First-principles data

compound & system & functional & remark & W 4f7/2 BE (vs. EF, one-point calibration to experiment) [eV] & ΔBE(W 4f7/2) vs. the substrate peak [eV] & W 4f7/2 XPS shift due to initial-state effects, measured from the substrate's own peak [eV] & relaxation contribution to the W 4f7/2 chemical shift with respect to the substrate peak [eV] \\
\hline
bare (110)-oriented tungsten surface & surface W atom (bonded to 10 W, and to 2 C and Ru of the adsorbate; 0.1 Å below the adsorbate-free surface's top heavy atom) beside reacted tricarbonyl(1,3-cyclohexadiene)ruthenium (split into C8H8O2Ru (on W) and CO (on W)), coverage 0.88 per nm² & r²SCAN ΔSCF on r²SCAN+rVV10 geometries & its lab check passed, but had no case like this; other products may be lower & 31.16 & -0.23 & -0.19 & -0.04 \\